{"compound": "rhombohedral Cu3TeS3Cl", "space_group": "R3m", "system": "(0001)-plane biaxial strain: +1%", "method": "WC", "calculated direct gap Eg,dir [eV]": 0.853}